First-principles data

Fe2CoP6 [P-1], (10-3) surface, no spin
functional: DFT (r2SCAN)
remark: may be polar
surface energy γ: 1.86 J m⁻²

ScTi2B6 [P6/mmm]
functional: DFT (r2SCAN)
ΔEf: -1.04 eV per atom

orthorhombic Na2Li2B2O5 [Cmcm]
functional: hybrid DFT (HSE06)
theoretical smallest direct gap: 6.26 eV

orthorhombic Nd2Zn5Ge3 [Amm2]
functional: DFT (r2SCAN)
ΔEf: -0.49 eV per atom

B-type gadolinium oxide
functional: HSE06, on the structure from r2SCAN, of the electrons alone, at long wavelengths
birefringence: 0.039
index of refraction (n): 2.013
expt.: refractive index 2.04 (B, at 589 nm)

NaMg2AlS4 [Pmn21]
functional: r2SCAN+rVV10
K0: 53 GPa

FeRhO3 [R3c]
functional: r2SCAN+U
theoretical VBM–CBM gap: 1.56 eV

orthorhombic Nb2Ge [Fddd]
functional: anisotropic Eliashberg theory in r2SCAN
anisotropic Eliashberg Tc (r2SCAN): 6.2 K
expt.: Nb2Ge (phase not stated): superconducting temperature 1.9 K

orthorhombic RbBiF4 (011) surface [Ama2]
functional: DFT (r2SCAN)
remark: perhaps lowered by a distortion
surface energy γ: 0.24 J m⁻²

cubic RhIrP [F-43m]
functional: DFT (r2SCAN)
ΔEf: -0.67 eV per atom

Hg2MoO4 [P2/c]
functional: r2SCAN+rVV10
ρ: 8.24 g/cm3
cohesive energy: 4.09 eV per atom

monoclinic AgBi3O6 (010) surface [P21/c]
functional: DFT (r2SCAN)
surface energy γ: 0.61 J m⁻²